First-principles data

r2SCAN+U+rVV10 gives CdI2-type titanium dichloride (space group P-3m1) a V/N of 22.9 Å3/atom. r2SCAN+rVV10 gives K₃SmAc₂S₆ (space group C2/m) a S 3p orbital occupancy per atom of 4.9 and an occupied S 3p band center relative to the valence band maximum of -0.97 eV. r2SCAN+rVV10 gives Ba₅LaS₆ (space group C2/m) a real part of the relative permittivity at 633 nm of 3.3 and a dielectric loss factor ε″ at 633 nm wavelength of 0.22. r2SCAN+rVV10 predicts that Sr₂Pd₃Bi₄ (space group I4/mmm) has a ρ_calc of 9.30 g cm⁻³.